Computed values

PBEsol+DMFT run on Mn3Sb2 (R-3m) finished: largest paramagnetic-state d-shell local moment at long times = 2.159 μ_B, largest instantaneous d-shell magnetic moment = 2.755 μ_B
PBEsol+DMFT run on tantalum niobium vanadium nitride Ta4NbVN6 (P-6), neutral vanadium-on-Ta antisite (site 1 of 3), 36-atom cell finished: largest paramagnetic-state d-shell local moment at long times = 0.145 μ_B, largest instantaneous d-shell magnetic moment = 1.724 μ_B